{"formula": "Al2 N1 P1", "sg": "No. 26", "case": "(1 1 0) face, 6.0 Å slab", "xc": "HISS", "computed smallest direct gap [eV]": 3.492}
{"formula": "lithium lutetium telluride (LiLuTe2)", "sg": "No. 164", "xc": "LDA", "computed smallest direct gap [eV]": 1.787}